We ran ωB97M-V/SMD//B3LYP-D4 with no outer waters on the complexation equilibrium [Cu(CH2N5)(H2O)5]⁺ + CH2N5⁻ ⇄ [Cu(CH2N5)2(H2O)3] + 2 H2O in water (ligand, in any protonation state: 5-aminotetrazolate) (remark: this method missed its lab check; the method's mean absolute error on like measurements is 8.1 log units) and found that its log10 of the binding constant at 25 °C is 7.5 and its standard Gibbs energy of reaction at 25 °C is -42.5 kJ/mol.
When the ligand substitution [In(H2O)6]³⁺ + S2O3²⁻ → [In(S2O3)(H2O)5]⁺ + H2O in water (ligand, in any protonation state: thiosulfate) is calculated with r²SCAN-D4/SMD//B3LYP-D4 with 12 explicit outer waters (remark: the same calculation in ωB97M-V/SMD missed its lab check; the method's mean absolute error on like measurements is 1.9 log units; a structure keeps a stray imaginary mode), the log10 of the binding constant at 25 °C is 5.4.
We ran ωB97M-V/SMD//B3LYP-D4 with no outer waters on the displacement of one H2O from [Pt(H2O)4]²⁺(aq) by CH2N5⁻(aq) to form [Pt(CH3N5)(OH)(H2O)2]⁺(aq) (ligand, in any protonation state: 5-aminotetrazolate) (remark: this method missed its lab check; the method's mean absolute error on like measurements is 8.1 log units) and found that its log10 of the binding constant at 25 °C is 21.4 and its standard Gibbs energy of reaction at 25 °C is -121.9 kJ/mol.
We ran ωB97M-V/C-PCM//B3LYP-D4 with no outer waters on the complexation equilibrium [Ru(H2O)6]²⁺ + C2O4²⁻ ⇌ [Ru(C2O4)(H2O)4] + 2 H2O in water (ligand, in any protonation state: oxalate) (remark: the same calculation in ωB97M-V/SMD missed its lab check) and found that its log10 of the binding constant at 25 °C is 20.9.
When the displacement of one H2O from [Ce(C2H3O2)(H2O)7]²⁺(aq) by C2H3O2⁻(aq) to form [Ce(C2H3O2)2(H2O)6]⁺(aq) (ligand, in any protonation state: acetate) is calculated with PBE0-D3(BJ)/SMD//B3LYP-D4 with no outer waters (remark: the same calculation in ωB97M-V/SMD missed its lab check; the method's mean absolute error on like measurements is 8.8 log units), the log10 of the binding constant at 25 °C is 6.4.
We ran r²SCAN-D4/SMD//B3LYP-D4 with no outer waters on the complexation equilibrium [SbF4(H2O)]⁻(aq) + F⁻(aq) ⇌ [SbF5]²⁻(aq) + H2O (remark: the same calculation in ωB97M-V/SMD missed its lab check; the method's mean absolute error on like measurements is 8.8 log units) and found that its log10 of the binding constant at 25 °C is 9.7.
When the displacement of H2O from [Ga(NH3)3(H2O)3]³⁺ by NH3 to form [Ga(NH3)4(H2O)2]³⁺ in aqueous solution is calculated with ωB97M-V/SMD//B3LYP-D4 with 12 explicit outer waters plus a DLPNO-CCSD(T) correction found without them (remark: the same calculation in ωB97M-V/SMD missed its lab check; the method's mean absolute error on like measurements is 2.3 log units), the log10 of the binding constant at 25 °C is 2.7.
We ran LC-ωPBE-D3(BJ)/SMD//B3LYP-D4 with no outer waters on the ligand-exchange equilibrium [Fe(H2O)6]³⁺ + C5H7O2⁻ ⇄ [Fe(C5H7O2)(H2O)4]²⁺ + 2 H2O in aqueous medium (ligand, in any protonation state: acetylacetonate) (remark: the same calculation in ωB97M-V/SMD missed its lab check; the method's mean absolute error on like measurements is 8.8 log units) and found that its log10 of the binding constant at 25 °C is 27.8.
We ran DLPNO-CCSD(T)/CBS//B3LYP-D4 plus ωB97M-V/SMD solvation with no outer waters on the aqueous equilibrium [Au(H2O)2]⁺ + SO3²⁻ ⇌ [Au(SO3)(H2O)]⁻ + H2O (ligand, in any protonation state: sulfite) (remark: the same calculation in ωB97M-V/SMD missed its lab check; the method's mean absolute error on like measurements is 9.5 log units) and found that its log10 of the binding constant at 25 °C is 33.7.
When the ligand-exchange equilibrium [Al(H2O)6]³⁺ + C6H5O3⁻ ⇄ [Al(C6H5O3)(H2O)4]²⁺ + 2 H2O in aqueous medium (ligand, in any protonation state: maltolate) is calculated with ωB97M-V/SMD//B3LYP-D4 with 12 explicit outer waters plus a DLPNO-CCSD(T) correction found without them (remark: the same calculation in ωB97M-V/SMD missed its lab check; the method's mean absolute error on like measurements is 2.3 log units), the log10 of the binding constant at 25 °C is 11.5.
When the ligand-exchange equilibrium [Ru(H2O)6]³⁺ + C5HF6O2⁻ ⇄ [Ru(C5HF6O2)(H2O)4]²⁺ + 2 H2O in aqueous medium (ligand, in any protonation state: hexafluoroacetylacetonate) is calculated with ωB97M-V/SMD//B3LYP-D4 with no outer waters (remark: this method missed its lab check; the method's mean absolute error on like measurements is 8.1 log units), the log10 of the binding constant at 25 °C is 14.4 and the standard Gibbs energy of reaction at 25 °C is -82.3 kJ/mol.
We ran r²SCAN-D4/SMD//B3LYP-D4 with no outer waters on the reaction [Sn(H2O)5]²⁺ + NH2OH ⇌ [Sn(NH2OH)(H2O)5]²⁺ in aqueous solution (ligand, in any protonation state: hydroxylamine) (remark: the same calculation in ωB97M-V/SMD missed its lab check; the method's mean absolute error on like measurements is 8.8 log units) and found that its log10 of the binding constant at 25 °C is 4.5.
We ran ωB97M-V/C-PCM//B3LYP-D4 with no outer waters on the aqueous equilibrium [Co(H2O)6]²⁺ + CH3O3S⁻ ⇌ [Co(CH3O3S)(H2O)5]⁺ + H2O (ligand, in any protonation state: methanesulfonate) (remark: the same calculation in ωB97M-V/SMD missed its lab check) and found that its log10 of the binding constant at 25 °C is 6.2.
We ran ωB97M-V/SMD//B3LYP-D4 with no outer waters on the aqueous equilibrium [Au(H2O)4]³⁺ + SO4²⁻ ⇌ [Au(HSO4)(OH)(H2O)2]⁺ + H2O (ligand, in any protonation state: sulfate) (remark: this method missed its lab check; the method's mean absolute error on like measurements is 8.1 log units) and found that its log10 of the binding constant at 25 °C is 28.9 and its standard Gibbs energy of reaction at 25 °C is -165.2 kJ/mol.
When the aqueous equilibrium [Ni(NH3)4(H2O)2]²⁺ + NH3 ⇌ [Ni(NH3)5(H2O)]²⁺ + H2O is calculated with ωB97M-V/C-PCM//B3LYP-D4 with no outer waters (remark: the same calculation in ωB97M-V/SMD missed its lab check), the log10 of the binding constant at 25 °C is 3.1.
We ran ωB97M-V/SMD//B3LYP-D4 with no outer waters on the anation of [PdCl(H2O)3]⁺ by Cl⁻ to yield [PdCl2(H2O)2] and H2O in aqueous medium (remark: this method missed its lab check; the method's mean absolute error on like measurements is 8.1 log units) and found that its log10 of the binding constant at 25 °C is 13.6 and its standard Gibbs energy of reaction at 25 °C is -77.7 kJ/mol.
We ran ωB97M-V/SMD//B3LYP-D4 with no outer waters on the aqueous equilibrium [Zn(H2O)6]²⁺ + C3H5NO2S²⁻ ⇌ [Zn(C3H5NO2S)(H2O)2] + 4 H2O (ligand, in any protonation state: L-cysteinate) (remark: this method missed its lab check; the method's mean absolute error on like measurements is 8.1 log units) and found that its log10 of the binding constant at 25 °C is 26.8 and its standard Gibbs energy of reaction at 25 °C is -153.0 kJ/mol.
When the complexation equilibrium [NbF6(H2O)]⁻(aq) + F⁻(aq) ⇌ [NbF7]²⁻(aq) + H2O is calculated with ωB97M-V/SMD//B3LYP-D4 with 12 explicit outer waters (remark: this method missed its lab check; the method's mean absolute error on like measurements is 1.8 log units), the log10 of the binding constant at 25 °C is 2.5 and the standard Gibbs energy of reaction at 25 °C is -14.3 kJ/mol.
We ran ωB97M-V/C-PCM//B3LYP-D4 with no outer waters on the reaction of [Cu(H2O)6]²⁺ with C3H5O3⁻ in water to give [Cu(C3H5O3)(H2O)4]⁺ and 2 H2O (ligand, in any protonation state: L-lactate) (remark: the same calculation in ωB97M-V/SMD missed its lab check) and found that its log10 of the binding constant at 25 °C is 11.6.
When the reaction [Cu(CN)(H2O)3] + CN⁻ ⇌ [Cu(CN)2(H2O)2]⁻ + H2O in aqueous solution (ligand, in any protonation state: cyanide) is calculated with LC-ωPBE-D3(BJ)/SMD//B3LYP-D4 with no outer waters (remark: the same calculation in ωB97M-V/SMD missed its lab check; the method's mean absolute error on like measurements is 8.8 log units), the log10 of the binding constant at 25 °C is 15.2.
We ran LC-ωPBE-D3(BJ)/SMD//B3LYP-D4 with no outer waters on the aqueous equilibrium [Cu(H2O)6]²⁺ + C2H4O7P2⁴⁻ ⇌ [Cu(C2H5O7P2)(OH)(H2O)2]²⁻ + 3 H2O (ligand, in any protonation state: 1-hydroxyethane-1,1-diphosphonate) (remark: the same calculation in ωB97M-V/SMD missed its lab check; the method's mean absolute error on like measurements is 8.8 log units) and found that its log10 of the binding constant at 25 °C is 37.0.
We ran LC-ωPBE-D3(BJ)/SMD//B3LYP-D4 with no outer waters on the displacement of H2O from [Au(H2O)4]³⁺ by C3H4N2 to form [Au(C3H4N2)(H2O)3]³⁺ in aqueous solution (ligand, in any protonation state: imidazole) (remark: the same calculation in ωB97M-V/SMD missed its lab check; the method's mean absolute error on like measurements is 8.8 log units) and found that its log10 of the binding constant at 25 °C is 22.6.
When [In(H2O)6]^3+ + C3H5NO2S^2- = [In(C3H5NO2S)(H2O)4]^+ + 2 H2O (aqueous) (ligand, in any protonation state: L-cysteinate) is calculated with ωB97M-V/SMD//B3LYP-D4 with no outer waters (remark: this method missed its lab check; the method's mean absolute error on like measurements is 8.1 log units), the log10 of the binding constant at 25 °C is 37.9 and the standard Gibbs energy of reaction at 25 °C is -216.1 kJ/mol.
We ran PBE0-D3(BJ)/SMD//B3LYP-D4 with 12 explicit outer waters on the aqueous equilibrium [Cr(H2O)6]³⁺ + C2O4²⁻ ⇌ [Cr(C2O4)(H2O)4]⁺ + 2 H2O (ligand, in any protonation state: oxalate) (remark: the same calculation in ωB97M-V/SMD missed its lab check; the method's mean absolute error on like measurements is 2.2 log units) and found that its log10 of the binding constant at 25 °C is 12.0.